DFT results

bare Cu(111), reaction [C5H4N]* + HfCp2Me2 → Me* + [C5H4N]Hf(C5H5)2Me* (HfCp2Me2 = bis(cyclopentadienyl)dimethylhafnium) at a full inhibitor layer of pyridine (bound by pyridine → C5H4N* + ½ H2; 4.7 per nm²), less one molecule per cell,, 1.48 nm² cell, gas at 10 Pa by transition-state theory on rev-vdW-DF2//r2SCAN+rVV10 (remark: not checked against measurements; an unconfirmed saddle; with estimated vibrations) → log10 of the rate constant of the reaction from the adsorbed state in s⁻¹ (250 °C) -12.6
bare W(110) slab, reaction [C6H5N]H* + Ta(NtBu)(NMe2)3 → [C6H5N]Ta(NtBu)(NMe2)2* + HNMe2 (Ta(NtBu)(NMe2)3 = (tert-butylimido)tris(dimethylamido)tantalum) at a full inhibitor layer of aniline (bound by aniline → C6H6N* + ½ H2; 2.7 per nm²), less one molecule per cell,, 1.48 nm² cell, gas at 10 Pa by transition-state theory on rev-vdW-DF2//r2SCAN+rVV10 (remark: not checked against measurements; from a constrained structure, not a true saddle; its electronic state is in doubt; with estimated vibrations) → log10 of the rate constant of the reaction from the adsorbed state in s⁻¹ (250 °C) 3.6
amorphous HfO2 film surface with an areal OH density of 6.7/nm², reaction O-H* + Hf(NO3)4 → O-Hf(NO3)3* + HNO3 at a full inhibitor layer of aniline (bound by aniline + OH* → C6H6N* + H2O; 4.2 per nm²), 1.19 nm² cell, gas at 10 Pa by transition-state theory on rev-vdW-DF2//r2SCAN+rVV10 (remark: not checked against measurements; a surface atom is drawn up, over an unknown barrier; from a constrained structure, not a true saddle; one patch of a glass that a learned potential made; the top may be a constrained point on the way into the layer; with estimated vibrations) → log10 of the rate constant of the reaction from the adsorbed state in s⁻¹ (250 °C) -10.6
amorphous SiO2 with 4.1 OH per nm², reaction O-[C6H15Si]* + HfCl4 → O-HfCl3* + [C6H15Si]Cl at a full inhibitor layer of (tert-butyl)(dimethylamino)dimethylsilane (bound by SiMe2(tBu)(NMe2) + H* → SiC6H15* + C2H7N; 2.1 per nm²), 1.45 nm² cell, gas at 10 Pa by transition-state theory on ωB97M-V//r2SCAN+rVV10 (remark: not checked against measurements; one patch of a glass that a learned potential made; the slab has a lower form; with estimated vibrations) → log10 of the rate constant of the reaction from the adsorbed state in s⁻¹ (250 °C) -9.0
bare Ru(0001) slab, reaction HfCp(NMe2)3 → Hf(C5H5)(NMe2)2* + NMe2* (HfCp(NMe2)3 = (cyclopentadienyl)tris(dimethylamido)hafnium) at a full inhibitor layer of 1-octanethiol (bound by OctSH → C8H17S* + ½ H2; 5.7 per nm²), less one molecule per cell,, 1.57 nm² cell, gas at 10 Pa by transition-state theory on optB88-vdW//r2SCAN+rVV10 (remark: not checked against measurements; from a constrained structure, not a true saddle; the inhibitors move aside, over an unknown barrier; the reference layer relaxed to a lower form; with estimated vibrations) → log10 of the rate constant of the reaction from the adsorbed state in s⁻¹ (250 °C) -47.3